PBE+U gives monoclinic manganese cobalt chromium oxide MnCo₂Cr₂O₈ in C2/m, No. 12 an energy of formation of -1.80 eV/atom.
LDA gives tetragonal yttrium scandium aluminum nitride YSc₂Al₂N₅ in I4mm, No. 107 an energy of formation of -1.75 eV/atom.
PBEsol gives rhombohedral niobium vanadium molybdenum selenide NbV₂MoSe₆ in R3, No. 146 an energy of formation of -0.62 eV/atom.
PBEsol gives monoclinic magnesium cadmium zinc selenide MgCdZn₂Se₄ in Cm, No. 8 an energy of formation of -0.76 eV/atom.